{"compound": "BaSrGeAs2", "space_group": "P21", "system": "+1.5% biaxial strain in the (001) plane", "method": "r2SCAN", "lattice constant a [Å]": 7.687, "lattice constant b [Å]": 9.673, "lattice constant c [Å]": 8.602, "density [g/cm³]": 4.845, "mean distance to the nearest neighbour [Å]": 2.729, "shortest distance from Ba to its first shell of neighbours [Å]": 3.254}
{"compound": "AgBiTe2", "space_group": "R-3m", "system": "started as R-3m", "method": "HSE06", "theoretical band gap [eV]": 0.4, "experiment": "AgBiTe2 (rocksalt (B1), Fm-3m): band gap = 0.3 eV"}
{"compound": "hexagonal La₂O₂S", "system": "biaxial ε∥ = +1.5%, (0001) plane", "method": "r2SCAN", "theoretical band gap [eV]": 3.4}
{"compound": "Pt7Al", "space_group": "Fm-3m", "method": "HSE06", "formation energy [eV per atom]": -0.4}